Simulation summary

Within r2SCAN+rVV10, an N atom (in C6H20N4Ta; bonded to 2 C and Ta; one of 3 alike) of the adsorbed product of the step N-Ta(NMe2)4* + NH3 → N-Ta(NH2)(NMe2)3* + HNMe2 (earlier: Ta(NMe2)5 binds at N-H and loses NMe2 as HNMe2) on β-Si$_3$N$_4$ (0001) with surface densities of 6.0 nm⁻² for NH$_2$ and 6.0 nm⁻² for NH (coverage 0.67 × 10¹⁴ cm⁻²) (remark: the product may have lower forms) is found to have a length of the N–C bond of 1.45 Å, a length of the N–Ta bond of 2.02 Å and a height h above the top non-H atom of the adsorbate-free slab of 2.7 Å.

Within rev-vdW-DF2, an adlayer of SiCl on Rh(111) (1.01 nm² cell) is found to have a work function at a coverage of 5.0 per nm² of 5.18 eV, a Bader net charge per adsorbed species (mean) at 5.0/nm² of 0.82 e, a work function at a coverage of 6.0 per nm² of 5.17 eV, a Bader net charge per adsorbed species (mean) at 6.0/nm² of 0.81 e, a work function at a coverage of 7.0 per nm² of 5.13 eV and a Bader net charge per adsorbed species (mean) at 7.0/nm² of 0.81 e.

Within LDA, HfO$_2$ in the tetragonal P42/nmc structure with Y replacing 6.25% of the cations and F replacing 3.12% of the anions (fully relaxed, single Hf$_{30}$Y$_2$O$_{62}$F$_2$ SQS) (remark: the same calculation in r2SCAN+rVV10 missed its lab check; the cell is held, and may deform if free) is found to have a tr(ε^S)/3 (static, relative) of 45.5, a smallest principal value of ε$_r$^S (static) of 19.7, an intermediate principal low-frequency dielectric constant at constant strain, ionic plus electronic of 56.8 and a largest principal static relative permittivity ε^S of 59.9.

an O vacancy near the interface of amorphous Al2O3 on amorphous In3GaZn2O8 (0.4 Å into the amorphous Al2O3 from interface 1, total charge +2, reaction: H in the O vacancy + H on a nearby anion → the vacancy + H2) was studied in HSE06 (remark: one path at one site in one model; may include a change elsewhere in the stack; not checked against measurements), where its barrier for the forward reaction equals 1.14 eV, its backward barrier equals 1.25 eV and its energy of the final state relative to the initial state equals -0.11 eV.

Within r2SCAN+rVV10, Br-exchanged Si(110):H (one H per top Si atom) with 7.2 H per nm² converted to Br (in-plane supercell area: 1.25 nm2) (remark: a rebuilt layer, which a real surface needn't reach; this method missed its lab check on level shifts) is found to have a vacuum-level shift ΔE$_{vac}$ from the unmodified surface, with the slab-interior potential as reference of 0.82 eV.

Within RPBE + defect scattering theory, an interstitial oxygen atom (O$_{i}$) in LaAl$_2$ (Fd-3m) (remark: not checked against measurements) is found to have a residual resistivity increase per at.% of defects, dilute limit of 23.2 μΩ cm per at.%.

N2 adsorbed on Si-terminated tetragonal MoSi2(112) was studied in rev-vdW-DF2 (remark: this method missed its lab check on binding energies), where its harmonic Gibbs free energy of adsorption at 10 Pa and 200 °C equals 0.75 eV, its harmonic Gibbs free energy of adsorption at 10 Pa and 300 °C equals 0.92 eV and its harmonic Gibbs free energy of adsorption at 10 Pa and 400 °C equals 1.08 eV.

WO((CH$_3$)$_3$CN)* decomposition to WO* and (CH$_3$)$_3$CN* over W(110) was studied in harmonic transition-state theory on RPBE//rev-vdW-DF2 (remark: an earlier saddle may be higher), where its log10 k$_{fwd}$ (s⁻¹) at 200 °C equals 0.0, its log10 k$_{fwd}$ (s⁻¹) at 300 °C equals 2.1, its log10 k$_{fwd}$ (s⁻¹) at 400 °C equals 3.7 and its log₁₀(k_−1/s⁻¹), reverse step, per site with θ = 1 for each reacting adsorbate, T = 300 °C equals 3.8.

Within HSE06, a vacancy of C next to a vacancy of Si in 4H-SiC (P63mc) (4H polytype, charge +1, spin 3/2, on the hexagonal site of C and the hexagonal site of Si, about C3v symmetry, nucleus: Si with 4 C at 1.88 to 1.89 Å, 4.61 Å from the atom with the most spin, mean of 3 alike) (remark: a state with opposed spins is lower; not HSE06's ground state; the isotropic part lacks core polarization) is found to have a smallest-magnitude principal value of the ²⁹Si hyperfine tensor of -1.39 MHz, an intermediate-magnitude principal value of the ²⁹Si hyperfine tensor of -1.50 MHz and a ²⁹Si principal hyperfine coupling constant of largest magnitude of -2.75 MHz.

the Si vacancy on Lu-terminated CrB-type LuSi(010) (ideal cut, lowest-energy termination) was studied in r2SCAN (remark: not checked against measurements; uses lower magnetic states in which it wasn't relaxed; this ideal face wouldn't be stable in equilibrium), where its effective formation energy, measured from the perfectly stoichiometric bulk crystal at 300 °C equals 1.60 eV.

PtAl2 (Fm-3m) (fluorite-type structure, in tension along [110], other stresses relaxed) was studied in r2SCAN (remark: not checked against measurements; approximate; only a few wavevectors were tested), where its ideal strength (true stress, limited by phonon instability) equals 23.9 GPa and its tensile engineering strain at first instability equals 17.5 %.

the Ge(GeH$_3$)$_2$F-H + H$_2$O$_2$ reaction (Ge–H oxidation, aqueous, Ge cluster model) (with 3 extra explicit solvent waters and 1 molar etchant, an alternative (concerted oxidation) to the lowest-lying pathway found) was studied in PBE0-D3(BJ)/SMD//B3LYP-D4 (remark: this method missed its lab check; ωB97M-V's barriers for Ge and SiGe are far above those from measured etch rates), where its effective activation Gibbs energy at 25 °C (maximum rise above the lowest preceding minimum, reactants included) equals 125.9 kJ mol⁻¹.